Calculated properties

With r2SCAN+rVV10, we obtain for a full inhibitor layer of pyridine (bound by pyridine → pyridine*) on Ru (0001), bare (1.57 nm² cell, 2.5 molecules per nm²) a work function of 3.74 eV.
With rev-vdW-DF2, we obtain for an adlayer of tmeda on Ni-terminated δ-Ni2Si(100) (axes b < a < c) (1.05 nm² cell, tmeda: tetramethylethylenediamine) a work function of the adsorbate-covered surface at 1.0 per nm² of 3.28 eV, an adsorbate Bader charge, averaged over the adlayer, at 1.0 adsorbates/nm² of 0.14 e, a work function of the adsorbate-covered surface at 1.9 per nm² of 2.77 eV, an adsorbate Bader charge, averaged over the adlayer, at 1.9 adsorbates/nm² of 0.04 e, a work function of the adsorbate-covered surface at 2.9 per nm² of 2.55 eV and an adsorbate Bader charge, averaged over the adlayer, at 2.9 adsorbates/nm² of 0.02 e.
With rev-vdW-DF2, we obtain for an adsorbed layer of atomic iodine on NiSi(010) (Ni/Si-terminated, cell axes b < a < c) (1.16 nm² cell) a work function of the adsorbate-covered surface at 3.5 per nm² of 4.74 eV, an adsorbate Bader charge, averaged over the adlayer, at 3.5 adsorbates/nm² of -0.31 e, a work function of the adsorbate-covered surface at 4.3 per nm² of 4.70 eV, an adsorbate Bader charge, averaged over the adlayer, at 4.3 adsorbates/nm² of -0.31 e, a work function of the adsorbate-covered surface at 5.2 per nm² of 4.71 eV and an adsorbate Bader charge, averaged over the adlayer, at 5.2 adsorbates/nm² of -0.29 e.
Calculations on an adlayer of atomic B on W(110) (1.14 nm² cell) with rev-vdW-DF2 yield a work function of the adsorbate-covered surface at 14.9 per nm² of 5.69 eV, an adsorbate Bader charge, averaged over the adlayer, at 14.9 adsorbates/nm² of -0.36 e, a work function of the adsorbate-covered surface at 16.7 per nm² of 5.82 eV, an adsorbate Bader charge, averaged over the adlayer, at 16.7 adsorbates/nm² of -0.33 e, a work function of the adsorbate-covered surface at 23.7 per nm² of 5.61 eV and an adsorbate Bader charge, averaged over the adlayer, at 23.7 adsorbates/nm² of -0.28 e.
Calculations on an adlayer of acac on Si-terminated MnP-type RhSi(011) (axes b < a < c) (1.58 nm² cell, acac: acetylacetonate) with rev-vdW-DF2 (remark: the surface itself rearranges) yield a work function of the adsorbate-covered surface at 5.1 per nm² of 4.04 eV and an adsorbate Bader charge, averaged over the adlayer, at 5.1 adsorbates/nm² of -0.87 e.
With rev-vdW-DF2, we obtain for CH3O-covered Rh(111) (1.01 nm² cell) a work function of the adsorbate-covered surface at 5.0 per nm² of 3.74 eV, an adsorbate Bader charge, averaged over the adlayer, at 5.0 adsorbates/nm² of -0.45 e, a work function of the adsorbate-covered surface at 6.0 per nm² of 3.84 eV, an adsorbate Bader charge, averaged over the adlayer, at 6.0 adsorbates/nm² of -0.44 e, a work function of the adsorbate-covered surface at 7.0 per nm² of 3.94 eV and an adsorbate Bader charge, averaged over the adlayer, at 7.0 adsorbates/nm² of -0.44 e.
Calculations on the CH3 adlayer on the Si-terminated (10-11) surface of hexagonal MoSi2 (1.07 nm² cell) with rev-vdW-DF2 (remark: lies above a mixture of thinner and denser layers in rev-vdW-DF2) yield a work function of the adsorbate-covered surface at 7.5 per nm² of 3.64 eV and an adsorbate Bader charge, averaged over the adlayer, at 7.5 adsorbates/nm² of -0.65 e.
With rev-vdW-DF2, we obtain for an adlayer of Cp on Al/Sc-terminated Al3Sc(111) (2.03 nm² cell) a work function of the adsorbate-covered surface at 2.0 per nm² of 3.96 eV, an adsorbate Bader charge, averaged over the adlayer, at 2.0 adsorbates/nm² of -0.61 e, a work function of the adsorbate-covered surface at 2.5 per nm² of 3.96 eV and an adsorbate Bader charge, averaged over the adlayer, at 2.5 adsorbates/nm² of -0.62 e.
With rev-vdW-DF2, we obtain for an adlayer of CH3O on the Al-terminated (100) surface of RuAl (1.07 nm² cell) (remark: the surface itself rearranges; at best metastable in rev-vdW-DF2; a forced packing, past saturation) a work function of the adsorbate-covered surface at 13.0 per nm² of 3.21 eV and an adsorbate Bader charge, averaged over the adlayer, at 13.0 adsorbates/nm² of -0.87 e.
With rev-vdW-DF2, we obtain for CH adlayer/ε-TaN(10-11) (N-terminated) (1.12 nm² cell) a work function of the adsorbate-covered surface at 5.4 per nm² of 4.49 eV, an adsorbate Bader charge, averaged over the adlayer, at 5.4 adsorbates/nm² of -0.85 e, a work function of the adsorbate-covered surface at 7.1 per nm² of 4.39 eV, an adsorbate Bader charge, averaged over the adlayer, at 7.1 adsorbates/nm² of -0.63 e, a work function of the adsorbate-covered surface at 8.9 per nm² of 4.15 eV and an adsorbate Bader charge, averaged over the adlayer, at 8.9 adsorbates/nm² of -0.47 e.
Calculations on Cu(111) + 1.5 O/nm² (adsorbed on the bare surface) (0.66 nm² cell) with rev-vdW-DF2//r2SCAN+rVV10 (remark: r2SCAN+rVV10 missed its lab check on level shifts) yield a work function of 5.36 eV and a ΔΦ relative to the unmodified surface of 0.30 eV.
With PBEsol on rescaled r2SCAN geometries, we obtain for a free-standing 0.21 nm thick (110) film of IrAl in Pm-3m (1 atomic layer) (remark: this method missed its lab check on elements' work functions) a work function of 5.51 eV.
With rev-vdW-DF2, we obtain for an adlayer of NH on the Si-terminated (10-12) surface of TaSi2 (1.53 nm² cell) a work function of the adsorbate-covered surface at 0.7 per nm² of 4.78 eV and an adsorbate Bader charge, averaged over the adlayer, at 0.7 adsorbates/nm² of -1.27 e.
Calculations on Ti on Zr(0001) in pseudomorphic registry (3 monolayers) with r2SCAN+rVV10 (remark: the slab's magnetism may be an artefact) yield a work function of 3.79 eV, a shortest distance between the first layer and substrate Zr atoms of 2.99 Å, an absolute Hirshfeld spin moment per atom of the top layer of 2.03 μB and a d-band center of the topmost atomic layer (EF = 0) of 1.34 eV.
With r2SCAN, we obtain for a substrate-free layer, 0.43 nm thick, parallel to the (0001) plane of osmium (Os) in P63/mmc, #194 (2 atomic layers) (remark: this method missed its lab check on elements' work functions) a work function of 5.09 eV.
Calculations on a substrate-free layer, 3.04 nm thick, parallel to the (110) plane of tantalum (Ta) in Im-3m, #229 (13 atomic layers) with RPBE on rescaled r2SCAN geometries (remark: this method missed its lab check on elements' work functions) yield a work function of 4.61 eV.
With rev-vdW-DF2, we obtain for N(CH3)2 adlayer on the Co/Si-terminated CoSi(100) surface (1.17 nm² cell) a work function of the adsorbate-covered surface at 0.9 per nm² of 4.28 eV, an adsorbate Bader charge, averaged over the adlayer, at 0.9 adsorbates/nm² of -0.64 e, a work function of the adsorbate-covered surface at 1.7 per nm² of 3.91 eV, an adsorbate Bader charge, averaged over the adlayer, at 1.7 adsorbates/nm² of -0.66 e, a work function of the adsorbate-covered surface at 2.6 per nm² of 3.65 eV and an adsorbate Bader charge, averaged over the adlayer, at 2.6 adsorbates/nm² of -0.65 e.
With rev-vdW-DF2, we obtain for CH3C-covered Mo(110) (1.12 nm² cell) a work function of the adsorbate-covered surface at 8.9 per nm² of 3.95 eV, an adsorbate Bader charge, averaged over the adlayer, at 8.9 adsorbates/nm² of -0.82 e, a work function of the adsorbate-covered surface at 9.8 per nm² of 3.80 eV, an adsorbate Bader charge, averaged over the adlayer, at 9.8 adsorbates/nm² of -0.80 e, a work function of the adsorbate-covered surface at 10.7 per nm² of 3.80 eV and an adsorbate Bader charge, averaged over the adlayer, at 10.7 adsorbates/nm² of -0.78 e.
Calculations on initially bare Al(111), after adsorbing 14.5 H per nm² (0.83 nm² cell) with RPBE//r2SCAN+rVV10 (remark: a rebuilt layer, which a real surface needn't reach; r2SCAN+rVV10 missed its lab check on level shifts) yield a work function of 4.27 eV and a ΔΦ relative to the unmodified surface of 0.25 eV.
Calculations on an adlayer of Me-amd on Al-terminated θ-CuAl2(001) (1.46 nm² cell, Me-amd: N,N'-dimethylacetamidinate) with rev-vdW-DF2 yield a work function of the adsorbate-covered surface at 2.7 per nm² of 2.07 eV, an adsorbate Bader charge, averaged over the adlayer, at 2.7 adsorbates/nm² of -1.00 e, a work function of the adsorbate-covered surface at 3.4 per nm² of 1.83 eV and an adsorbate Bader charge, averaged over the adlayer, at 3.4 adsorbates/nm² of -1.01 e.
Calculations on an adlayer of TiCp on Si-terminated C54-TiSi2(111) (1.82 nm² cell) with rev-vdW-DF2 yield a work function of the adsorbate-covered surface at 3.9 per nm² of 4.04 eV and an adsorbate Bader charge, averaged over the adlayer, at 3.9 adsorbates/nm² of 0.68 e.
With rev-vdW-DF2, we obtain for atomic oxygen adsorbed as a layer on Pt(111) (1.29 nm² cell) (remark: lies above a mixture of thinner and denser layers in rev-vdW-DF2) a work function of the adsorbate-covered surface at 12.4 per nm² of 6.48 eV, an adsorbate Bader charge, averaged over the adlayer, at 12.4 adsorbates/nm² of -0.65 e, a work function of the adsorbate-covered surface at 13.2 per nm² of 6.54 eV and an adsorbate Bader charge, averaged over the adlayer, at 13.2 adsorbates/nm² of -0.65 e.
Calculations on an adlayer of atomic H on Al-terminated γ-TiAl(110) (1.37 nm² cell) with rev-vdW-DF2 yield a work function of the adsorbate-covered surface at 6.6 per nm² of 3.94 eV, an adsorbate Bader charge, averaged over the adlayer, at 6.6 adsorbates/nm² of -0.84 e, a work function of the adsorbate-covered surface at 8.8 per nm² of 3.82 eV, an adsorbate Bader charge, averaged over the adlayer, at 8.8 adsorbates/nm² of -0.85 e, a work function of the adsorbate-covered surface at 11.0 per nm² of 4.58 eV and an adsorbate Bader charge, averaged over the adlayer, at 11.0 adsorbates/nm² of -0.82 e.
Calculations on a free-standing 1.12 nm thick (100) film of PtSi in Pnma (16 atomic layers, both faces Si-terminated and cut 0.96 Å above the next Pt layer) with RPBE on rescaled r2SCAN geometries (remark: this method missed its lab check on elements' work functions) yield a work function of 4.84 eV.
With rev-vdW-DF2, we obtain for one Mn atom on free-standing monolayer 1H-TaS2 with one Ta vacancy (where it lands, in a periodic sheet of 47 atoms) a work function on the side with the atom of 6.11 eV.
Calculations on atomic oxygen adsorbed as a layer on Ir(111) (1.03 nm² cell) with rev-vdW-DF2 yield a work function of the adsorbate-covered surface at 13.6 per nm² of 6.47 eV and an adsorbate Bader charge, averaged over the adlayer, at 13.6 adsorbates/nm² of -0.71 e.
With rev-vdW-DF2, we obtain for Al single atom on defective free-standing 1H-TaS2 monolayer with one missing Ta atom (where it lands, in a periodic sheet of 47 atoms) a work function on the side with the atom of 6.04 eV.
With rev-vdW-DF2, we obtain for an adlayer of acac on Ru/Si-terminated CsCl-type RuSi(110) (1.7 nm² cell, acac: acetylacetonate) a work function of the adsorbate-covered surface at 4.1 per nm² of 3.76 eV and an adsorbate Bader charge, averaged over the adlayer, at 4.1 adsorbates/nm² of -1.09 e.
Calculations on Fe on Ir(100) in pseudomorphic registry (3 monolayers) with r2SCAN+rVV10 yield a work function of 4.13 eV, a shortest distance between the first layer and substrate Ir atoms of 2.59 Å, an atoms-in-molecules (AIM) charge per atom of the first layer of 0.35 e, an absolute Hirshfeld spin moment per atom of the top layer of 3.20 μB and a d-band center of the topmost atomic layer (EF = 0) of -1.58 eV.
Calculations on a free-standing 0.78 nm thick (001) film of WSi2 in I4/mmm (6 atomic layers, both faces Si-terminated and cut 1.29 Å above the next W layer) with r2SCAN (remark: this method missed its lab check on elements' work functions) yield a work function of 4.63 eV.
With r2SCAN+rVV10, we obtain for Ni(110) + 17.7 H/nm² (adsorbed on the bare surface) (0.68 nm² cell) (remark: its electronic state is in doubt; this method missed its lab check on level shifts) a work function of 5.29 eV and a ΔΦ relative to the unmodified surface of 0.98 eV.
Calculations on N(CH3)2 adlayer on the Al/Ni-terminated NiAl(110) surface (0.94 nm² cell) with rev-vdW-DF2 yield a work function of the adsorbate-covered surface at 1.1 per nm² of 4.25 eV, an adsorbate Bader charge, averaged over the adlayer, at 1.1 adsorbates/nm² of -0.86 e, a work function of the adsorbate-covered surface at 2.1 per nm² of 3.82 eV, an adsorbate Bader charge, averaged over the adlayer, at 2.1 adsorbates/nm² of -0.79 e, a work function of the adsorbate-covered surface at 3.2 per nm² of 3.52 eV and an adsorbate Bader charge, averaged over the adlayer, at 3.2 adsorbates/nm² of -0.77 e.